bare θ-TaN(0001), ending in Ta, surface Ta atom (bonded to 3 N, and to Cl and Hf of the adsorbate; level with the adsorbate-free surface's top heavy atom; one of 2 alike) beside reacted HfCl4 (split into Cl2Hf (on Ta) and 2 × Cl (on Ta)), coverage 1.12 per nm² by r2SCAN+rVV10 (remark: the surface is metastable, as it has a lower form; other products may be lower) -> distance from Ta to its nearest bonded N neighbour 2.20 Å, distance from Ta to its farthest bonded N neighbor 2.23 Å, Ta–Cl(ads) bond length 2.57 Å, Ta–Hf(ads) bond length 2.77 Å